Sb2Sc2Se3Te3 (space group R3m), -1.5% biaxial strain in the (0001) plane by r2SCAN+D3(BJ) => strain energy 4.111 meV atom⁻¹, average in-plane normal stress (+ tensile, − compressive) -1.564 GPa
monoclinic Ag2HgSe2SiTe2 (space group Pm, #6), -3.6% uniaxial strain along [001] by PBEsol => strain energy 4.473 meV atom⁻¹, uniaxial normal stress (compression negative) -1.343 GPa
Hf4Al3 (space group P6/mmm), +1.5% biaxial strain in the (0001) plane by PET-OMat-S (machine-learned potential) => strain energy 4.708 meV atom⁻¹, average in-plane normal stress (+ tensile, − compressive) 2.760 GPa
B20 GeRu, +1.5% uniaxial strain along [001] by PBEsol => strain energy 1.383 meV atom⁻¹, uniaxial normal stress (compression negative) 2.190 GPa
tetragonal Co4Ge2LaSc3Si2 (space group I4mm, #107), -3% biaxial strain in the (001) plane by r2SCAN+SOC => strain energy 19.37 meV atom⁻¹, average in-plane normal stress (+ tensile, − compressive) -6.517 GPa
Zn2SiO4-V (space group Imma), -3.6% biaxial strain in the (100) plane, other dimensions held by PET-MAD-S 1.6 (machine-learned potential) => strain energy 35.94 meV atom⁻¹, average in-plane normal stress (+ tensile, − compressive) -17.69 GPa
cubic ordered HgS0.25Te0.75 (space group P-43m, #215), -0.75% biaxial strain in the (001) plane by PBEsol => strain energy 0.392 meV atom⁻¹, average in-plane normal stress (+ tensile, − compressive) -0.278 GPa
Ca2B2SiO7 (space group P-421m), -2% uniaxial strain along [100] by PET-OMAD-S (machine-learned potential) => strain energy 3.142 meV atom⁻¹, uniaxial normal stress (compression negative) -4.993 GPa
trigonal CdPb5SeTe5 (space group P3m1, #156), -1.6% biaxial strain in the (0001) plane by PET-OMAD-S (machine-learned potential) => strain energy 2.394 meV atom⁻¹, average in-plane normal stress (+ tensile, − compressive) -0.775 GPa
rhombohedral Al6InP7 (space group R3m, #160), -2% uniaxial strain along [11-20] by SevenNet-l3i5 (machine-learned potential) => strain energy 2.882 meV atom⁻¹, uniaxial normal stress (compression negative) -2.145 GPa
trigonal Mg2SnY3 (space group P-3m1, #164), +1.2% biaxial strain in the (0001) plane by SevenNet-0 (machine-learned potential) => strain energy 1.879 meV atom⁻¹, average in-plane normal stress (+ tensile, − compressive) 0.908 GPa
trigonal Ca2Cl6Pb (space group P-31m, #162), +0.75% biaxial strain in the (0001) plane by PET-OMAD-S+D3(BJ) (machine-learned potential) => strain energy 0.407 meV atom⁻¹, average in-plane normal stress (+ tensile, − compressive) 0.325 GPa
tetragonal Mn4Ni5 (space group I4/mmm, #139), -1.5% biaxial strain in the (001) plane by MEAM (force field) (remark: not the ground state) => strain energy 3.182 meV atom⁻¹, average in-plane normal stress (+ tensile, − compressive) -3.010 GPa
rhombohedral Cl6InNa2Sc (space group R3, #146), +2.25% uniaxial strain along [1-100], other dimensions held by MACE-MPA-0 (machine-learned potential) => strain energy 1.188 meV atom⁻¹, uniaxial normal stress (compression negative) 0.577 GPa
Hf3ZrO8 (space group I-42m), +1% biaxial strain in the (001) plane by r²SCAN => strain energy 4.114 meV atom⁻¹, average in-plane normal stress (+ tensile, − compressive) 5.836 GPa
tetragonal Ag5Cl4F (space group I4/mmm, #139), +2.4% biaxial strain in the (001) plane by PET-OMAD-S (machine-learned potential) => strain energy 3.649 meV atom⁻¹, average in-plane normal stress (+ tensile, − compressive) 1.105 GPa